| formula | space group | functional | result |
|---|---|---|---|
| AlNbO4 | P2/c | OFR2 | mean atomic volume 10 Å^3/atom |
| Ca₂CdTe₅Zn₂ | #119 | r2SCAN meta-GGA | formation energy -0.9 eV per atom |
| CaAg3Ga2 | Cmmm | DFT (PBEsol) | mean atomic volume 19 Å^3/atom |
| ordered NiAl₀.₅Ga₀.₅ | #123 | PET-OMat-S (machine-learned potential) | mean atomic volume 12 Å^3/atom |